First-principles data

Q: What does HSE06 give for Ni at the Ti position (Ni_Ti) in anatase TiO2 (charge -2, spin 1, about D2d symmetry)?
A: The total net spin on nickel atoms is 1.74 electrons, the total net spin on oxygen atoms is 0.20 electrons and the total net spin on titanium atoms is 0.06 electrons.